L10 ZnPt in P4/mmm, tetragonal, (110)-oriented single crystal, current in the (110) plane at 90° to [001], completely diffuse boundary scattering at the surfaces by r²SCAN + a Boltzmann size-effect model (remark: not checked against measurements; its bulk resistivity comes from a calculation that missed its lab check) → resistivity of a 5 nm wide square wire at 295 K 30.8 micro-ohm cm, resistivity of a 10 nm wide square wire at 295 K 17.3 micro-ohm cm, resistivity of a 20 nm wide square wire at 295 K 10.4 micro-ohm cm